formula	symmetry	system	functional	result
PbRu3O8	C2/m	Sb substituting for Ru (site 2 of 2), 1 in 6	DFT-PBEsol	lattice parameter along the a axis 9.115 Å; lattice constant b 6.464 Å; cell length c 4.701 Å; mean dopant–neighbour distance over the 6 closest atoms 1.996 Å; change in cell volume per atom 2.122 %
β-N4Si3	P63/m	In on the Si site (In(Si)), In doping level: 8.33%	DFT (r2SCAN)	lattice parameter along the a axis 7.728 Å; cell length c 2.954 Å; mean dopant–neighbour distance over the 4 closest atoms 2.021 Å; change in cell volume per atom 4.979 %